SrPbGeO4 (P212121) was studied in HSE06, where its net spin moment equals 0.00 Bohr magnetons per atom.

Within r2SCAN+rVV10, C6ON4 (P21/c) is found to have a net spin moment of 0.00 Bohr magnetons per atom.

Within r2SCAN, LaRhGe (P21/c) is found to have a net spin moment of 0.00 Bohr magnetons per atom.

SrTa44B90 (C2/m) was studied in r2SCAN, where its net spin moment equals 0.00 Bohr magnetons per atom.

Hg2Ge2As3P (C2) was studied in r2SCAN, where its net spin moment equals 0.00 Bohr magnetons per atom.

Li2MnF4 (C2/c) was studied in r2SCAN+U (remark: the magnetic order is undecided), where its net spin moment equals 0.71 Bohr magnetons per atom.

Within r2SCAN+rVV10, Ca2AlO3Cl (P4/nmm) is found to have a net spin moment of 0.00 Bohr magnetons per atom.

Within r2SCAN, arsenopyrite-type RuSbS is found to have a net spin moment of 0.00 Bohr magnetons per atom.

Within r2SCAN+rVV10, ZnAlPS (Pmn21) is found to have a net spin moment of 0.00 Bohr magnetons per atom.

Ba7Ir6O19 (C2/m) was studied in r2SCAN, where its net spin moment equals 0.00 Bohr magnetons per atom.

Within r2SCAN, MnPd3Cu4 (P4/mmm) is found to have a net spin moment of 0.56 Bohr magnetons per atom.

K4SCl2 (I41/amd) was studied in r2SCAN+rVV10, where its net spin moment equals 0.00 Bohr magnetons per atom.

Within r2SCAN+rVV10, Mg3Hg2Se5 (Imm2) is found to have a net spin moment of 0.00 Bohr magnetons per atom.

Within r2SCAN, Ir7Pt (Fm-3m) is found to have a net spin moment of 0.00 Bohr magnetons per atom.

Within r2SCAN, Ruddlesden–Popper SrNd2Al2O7 (remark: 4f moments left out) is found to have a net spin moment of 0.00 Bohr magnetons per atom.

Within r2SCAN+rVV10, LiGe3SbTe5 (R3m) is found to have a net spin moment of 0.00 Bohr magnetons per atom.

Within HSEsol, YSc7In8Se16 (C2/m) is found to have a net spin moment of 0.00 Bohr magnetons per atom.

Within r2SCAN, Y3MoO6 (R-3) is found to have a net spin moment of 0.00 Bohr magnetons per atom.

Be35ReO36 (Cm) was studied in r2SCAN (remark: the magnetic order is undecided), where its net spin moment equals 0.01 Bohr magnetons per atom.

Cd3BeS4 (I-42m) was studied in HSE06+D3, where its net spin moment equals 0.00 Bohr magnetons per atom.

Within HSE06+D3, CuIn2AsTe2 (I-4m2) is found to have a net spin moment of 0.00 Bohr magnetons per atom.

β-Sr2SiO4 (P21/c) was studied in r2SCAN, where its net spin moment equals 0.00 Bohr magnetons per atom.

Within r2SCAN+rVV10, MnP-type FeAs is found to have a net spin moment of 0.00 Bohr magnetons per atom.

Within r2SCAN, YAgSn (P-62m) is found to have a net spin moment of 0.00 Bohr magnetons per atom.